Simulation summary

underdense amorphous InGaZnO4 of density 5.53 g/cm³, In atom (bonded to 6 O at 2.10 to 2.26 Å), pristine, quenched model 1 / HSE06 on r2SCAN geometries (remark: such values missed their lab check, which had only other elements; a learned potential made the glass) / ¹¹⁵In nuclear quadrupole coupling constant (C_Q): 193 MHz